HfSTe (P3m1, trigonal), isolated sheet, 3-layer
functional: PBE+D3(BJ)
energy of cleavage: 0.45 J/m2

ScGa₂Al₃N₆ (Cm, monoclinic), neutral vacancy on the nitrogen sublattice (site 3 of 6), supercell of 36 atoms
functional: GGA-PBEsol
average outward displacement of the defect's nearest neighbors: -0.027 Å
largest displacement magnitude among host-lattice atoms: 0.153 Å

beta-Si₃N₄, neutral nitrogen self-interstitial, supercell of 28 atoms
functional: AM05
cell spin magnetic moment: 1 Bohr magnetons
largest local magnetic moment (spin contribution): 0.429 Bohr magnetons

NbRu₂Al (Fm3̄m, cubic), (110) slab, d_slab = 6.6 Å
functional: PET-OMat-S (machine-learned potential)
γ_surf: 2.53 J/m2